BaSr5Ga6 (Cm) / r²SCAN / mean distance from Ba to its 6 nearest neighbours 3.502 Å / mean distance from Sr to its 6 nearest neighbours 3.382 Å
La₃SrBa₂N₃O₃ (#8) / r²SCAN / mean distance from Ba to its 6 nearest neighbours 2.823 Å / mean distance from Sr to its 6 nearest neighbours 2.719 Å
barium pyrovanadate (Ba₂V₂O₇) (#12) / r²SCAN / mean distance from Ba to its 6 nearest neighbours 2.676 Å
LaSr₂BaO₄ (#8) / r²SCAN / mean distance from Ba to its 6 nearest neighbours 2.766 Å / mean distance from Sr to its 6 nearest neighbours 2.610 Å